Calculated properties

Calculations on C at an interstitial site (C_i) in Ru-Al compound RuAl [Pm-3m] (most stable site, C next to 2 Al and 4 Ru) with r²SCAN yield a smallest ħω of the three localized C modes in a rigid host lattice of 68 meV, a second-lowest of the three local vibrational mode energies of C (host atoms fixed) of 68 meV and a ħω_max of the three C modes (fixed host) of 106 meV.

Calculations on diffusion of interstitial C in Ta [Im-3m] (at the highest saddle for diffusion in three dimensions, C next to 4 Ta) with r²SCAN yield a ħω of C (softer of two modes perpendicular to the path, fixed host) of 82 meV and a higher vibrational energy ħω of C perpendicular to the migration path (host atoms fixed) of 82 meV.

Calculations on C at an interstitial site (C_i) in titanium nitride (Ti2N) [P42/mnm] (another low site, C next to 6 Ti, 1.78 Å from the nearest ideal Ti site) with r²SCAN yield a smallest ħω of the three localized C modes in a rigid host lattice of 55 meV, a second-lowest of the three local vibrational mode energies of C (host atoms fixed) of 75 meV and a ħω_max of the three C modes (fixed host) of 98 meV.

Calculations on interstitial C in TiAl [P4/mmm] (most stable site, C next to 2 Al and 4 Ti) with r²SCAN (remark: run without spin, though r2SCAN would give the crystal moments) yield a smallest ħω of the three localized C modes in a rigid host lattice of 75 meV, a second-lowest of the three local vibrational mode energies of C (host atoms fixed) of 78 meV and a ħω_max of the three C modes (fixed host) of 78 meV.

Calculations on interstitial C in W [Im-3m] (most stable site, C next to 6 W) with r²SCAN yield a smallest ħω of the three localized C modes in a rigid host lattice of 67 meV, a second-lowest of the three local vibrational mode energies of C (host atoms fixed) of 67 meV and a ħω_max of the three C modes (fixed host) of 126 meV.

Calculations on C at an interstitial site (C_i) in Ni-Al compound NiAl [Pm-3m] (another low site, C next to 2 Al and 4 Ni, 1.43 Å from the nearest ideal Al site) with r²SCAN yield a smallest ħω of the three localized C modes in a rigid host lattice of 67 meV, a second-lowest of the three local vibrational mode energies of C (host atoms fixed) of 67 meV and a ħω_max of the three C modes (fixed host) of 112 meV.

Calculations on C at an interstitial site (C_i) in Mo [Im-3m] (most stable site, C next to 6 Mo) with r²SCAN yield a smallest ħω of the three localized C modes in a rigid host lattice of 63 meV, a second-lowest of the three local vibrational mode energies of C (host atoms fixed) of 63 meV and a ħω_max of the three C modes (fixed host) of 110 meV.

With RPBE, we obtain for interstitial C in Fe [Im-3m] (ferromagnetic, most stable site, C next to 6 Fe) a smallest ħω of the three localized C modes in a rigid host lattice of 59 meV, a second-lowest of the three local vibrational mode energies of C (host atoms fixed) of 59 meV and a ħω_max of the three C modes (fixed host) of 106 meV.

Calculations on C trapped at a vacancy of Al in OsAl [Pm-3m] (C next to 4 Os and 1 Al) with r²SCAN yield a smallest ħω of the three localized C modes in a rigid host lattice of 64 meV, a second-lowest of the three local vibrational mode energies of C (host atoms fixed) of 70 meV and a ħω_max of the three C modes (fixed host) of 70 meV.

With r²SCAN, we obtain for C trapped at a vacancy of Au in AuAl2 [Fm-3m] (C next to 6 Al) a smallest ħω of the three localized C modes in a rigid host lattice of 23 meV, a second-lowest of the three local vibrational mode energies of C (host atoms fixed) of 33 meV and a ħω_max of the three C modes (fixed host) of 36 meV.

Calculations on the V_Zr–C complex in zirconium nitride (ZrN) [Fm-3m] (C next to 1 N, host N displaced off the lattice sites) with r²SCAN yield a smallest ħω of the three localized C modes in a rigid host lattice of 77 meV, a second-lowest of the three local vibrational mode energies of C (host atoms fixed) of 77 meV and a ħω_max of the three C modes (fixed host) of 141 meV.

With r²SCAN, we obtain for C trapped at a vacancy of Ni in Ni2Si [Pnma] (the lowest of the inequivalent Ni sites, C next to 3 Ni and 3 Si) a smallest ħω of the three localized C modes in a rigid host lattice of 58 meV, a second-lowest of the three local vibrational mode energies of C (host atoms fixed) of 65 meV and a ħω_max of the three C modes (fixed host) of 76 meV.